Computed values

[PBEsol] TaSi4CGe4 [Cm]: mean distance from the Ta site to its first shell of neighbours = 2.042 Å
[PBE] Ta5O12 [C2, no. 5]: mean distance from the Ta site to its first shell of neighbours = 1.941 Å
[r2SCAN] TaGeSi [P2, no. 3], at 8 GPa (remark: doubtful: the result may have an error that comes from the set-up or the analysis): mean distance from the Ta site to its first shell of neighbours = 2.773 Å